First-principles data

We ran DFT-r2SCAN on MoCrP₂ (space group No. 187) (P6̄m2 atomic arrangement with 6% mixed pairs) and found that its mass density is 6.526 g/cm³, its avg. NN distance r_NN is 2.375 Å, its a is 3.166 Å and its cell parameter along the c axis is 24.60 Å.